{"compound": "GaOCl", "system": "sheet", "method": "RPBE", "electron affinity (EA) [eV]": 6.74}
{"compound": "rutile ZnF2", "system": "+3% [001] uniaxial strain", "method": "HSE06@PBE", "theoretical band gap [eV]": 5.84, "measured": "unstrained ZnF2 (P42/mnm): band gap = 7.0 eV"}